Simulation summary

r²SCAN + SOC predicts that the Fe-Co compound Fe4Co5 (space group I4/mmm) has an orbital moment of Fe for c-axis magnetisation of 0.055 μ_B and an iron orbital moment m_orb for S ∥ a of 0.054 μ_B.
r2SCAN gives the Cr-Ni-Rh compound CrNi3Rh2 (space group C2/m) a net spin moment of 0.5 μB per atom.